Computed values

AuZr5Sb3(10-10) surface in P6_3/mcm
functional: r²SCAN
surface formation energy: 1.2 J m-2

CaGa2S4 in P21/c, (110) surface
functional: r²SCAN
remark: perhaps lowered by a distortion
surface formation energy: 0.5 J m-2

Ba4BiS2 in Cmcm, (130) surface
functional: LDA
surface formation energy: 0.4 J m-2

Ir3Ge4 in C2/m, (11-1) surface
functional: r²SCAN
surface formation energy: 1.3 J m-2

PaPt2Al in P63/mmc, (11-20) surface
functional: r²SCAN
surface formation energy: 1.8 J m-2

Zn3K2O4(110) surface in C2/c
functional: r²SCAN
remark: may be polar
surface formation energy: 0.9 J m-2

ordered Mg0.125Cd0.875O(11-20) surface in P3m1
functional: r²SCAN
surface formation energy: 1.0 J m-2

alpha-AlTi3C2(0001) surface
functional: GGA-PBEsol
surface formation energy: 2.1 J m-2

Zr6PtSn in Pm-3, (201) surface
functional: r²SCAN
surface formation energy: 1.8 J m-2

GaZnAgSe3(011) surface in C222
functional: r²SCAN+rVV10
surface formation energy: 0.5 J m-2

PbSrLi2O4(001) surface in I-42m
functional: r²SCAN
surface formation energy: 0.8 J m-2

In8Ag16B8OS31(1-10) surface in P1
functional: r²SCAN
surface formation energy: 0.3 J m-2

TaFeTe2(100) surface in P2_1/c
functional: r²SCAN+rVV10
surface formation energy: 0.2 J m-2

GaFeMn(102) surface in Pnma
functional: r²SCAN
surface formation energy: 1.8 J m-2

InAu14Mg(010) surface in Amm2
functional: r²SCAN
surface formation energy: 0.9 J m-2

Ga4BaO7(100) surface in C2/c
functional: r²SCAN
surface formation energy: 1.1 J m-2